DFT results

formula; symmetry; system; method; remark; result; observed
Sr₃Zr₂TiO₉; Cmmm, no. 65; -; r2SCAN+rVV10; -; hole mass (harmonic mean over directions) 1.422 m_e; -
ZrGeO₄; P321, no. 150; pressure: 0.5 GPa; r2SCAN meta-GGA; doubtful; hole mass (harmonic mean over directions) 6.335 m_e; -
ZnSnO₂; P4mm, no. 99; -; PBEsol+D3; doubtful; hole mass (harmonic mean over directions) 0.956 m_e; -
La₂Si₂O₇; Cmc2₁, no. 36; -; DFT (PBEsol); doubtful; hole mass (harmonic mean over directions) 2.946 m_e; -
InGaAlAs₃; Imm2, no. 44; -; DFT (PBEsol); -; hole mass (harmonic mean over directions) 0.092 m_e; -
Na₂Zn₂O₃; P2₁/c, no. 14; (100) biaxial strain, ε = -1.2%; mBJ; -; hole mass (harmonic mean over directions) 1.270 m_e; -
SnSi₄Ge₅; Cm, no. 8; +0.8% strain applied along the [001] axis; DFT (PBEsol); doubtful: the gap is so narrow that the bands may be inverted; hole mass (harmonic mean over directions) 0.111 m_e; -
CsLiSnN₂; P4̄m2, no. 115; (001) biaxial strain, ε = +0.5%; PBEsol+D3(BJ); -; "hole mass (harmonic mean over directions) 1.405 m_e; energy relative to the unstrained cell 0.430 meV/atom; mean in-plane stress, positive in tension 0.713 GPa"; -
8H-SiC; -; -1.6% strain applied along the [11̄00] axis; DFT (PBE); -; "hole mass (harmonic mean over directions) 0.641 m_e; energy relative to the unstrained cell 3.930 meV/atom; uniaxial stress, positive in tension -7.446 GPa"; unstrained SiC (phase not stated): hole mass = 1 m_e (mean value)
Sn4GeSTe4; R3m; +2% biaxial strain in the (11-20) plane; DFT (PBE); doubtful: the gap is so narrow that the bands may be inverted; hole mass (harmonic mean over directions) 0.101 m_e; -
GaAlPSb; Pmm2, no. 25; -; DFT (PBE); doubtful: the gap is so narrow that the bands may be inverted; hole mass (harmonic mean over directions) 0.125 m_e; -
SeBr; Aea2; at 8 GPa; rev-vdW-DF2; doubtful; hole mass (harmonic mean over directions) 0.480 m_e; -
2H-Si; -; +1% (101̄0) biaxial strain, out-of-plane dimension fixed; SCC-DFTB (tight binding); -; "hole mass (harmonic mean over directions) 0.188 m_e; energy relative to the unstrained cell 3.034 meV/atom; mean in-plane stress, positive in tension 2.342 GPa"; unstrained Si (Fd-3m): hole mass = 0.537 m_e
MgSn₃O₄; Cm, no. 8; -; PBE+D3; -; hole mass (harmonic mean over directions) 1.611 m_e; -
Al₂SnO₅; Pnma, no. 62; -; DFT (PBEsol); -; hole mass (harmonic mean over directions) 3.990 m_e; -
Al₃PAsSb; Imm2, no. 44; in the Ga₃PAsSb lattice; DFT (PBE); -; "hole mass (harmonic mean over directions) 0.235 m_e; shear modulus (Hill average) 37.10 GPa; Young's modulus (Hill average) 93.27 GPa; Poisson's ratio (Hill average) 0.257; longitudinal speed of sound in a polycrystal 5.726 km/s"; -
Mg₃CdZn₂O₆; Pm, no. 6; -; r2SCAN meta-GGA; doubtful; hole mass (harmonic mean over directions) 0.887 m_e; -
Zn₃InScO₆; R3m, no. 160; in the Zn₃InAlO₆ lattice; DFT (PBEsol); -; hole mass (harmonic mean over directions) 1.232 m_e; -
Cu₃NbTe₂S₂; Cmm2, no. 35; -; rSCAN; -; hole mass (harmonic mean over directions) 0.465 m_e; -
KAsCO; R3m, no. 160; -; DFT (PBEsol); -; hole mass (harmonic mean over directions) 1.348 m_e; -
GaInY₂N₄; P2/m, no. 10; -; DFT-LDA; doubtful; hole mass (harmonic mean over directions) 0.674 m_e; -
Ga₂AlN₃; P3m1, no. 156; +1.5% strain applied along the [112̄0] axis; DFT-LDA; -; "hole mass (harmonic mean over directions) 0.504 m_e; energy relative to the unstrained cell 2.194 meV/atom; uniaxial stress, positive in tension 4.396 GPa"; -
Sc₂InAlN₄; Cmmm, no. 65; -; DFT (PBE); -; "hole mass (harmonic mean over directions) 0.291 m_e; shear modulus (Hill average) 133.2 GPa; Young's modulus (Hill average) 325.1 GPa; Poisson's ratio (Hill average) 0.220; longitudinal speed of sound in a polycrystal 8.336 km/s"; -
LiAgTa2O6; R3; -; DFT (PBE); doubtful; hole mass (harmonic mean over directions) 2.028 m_e; -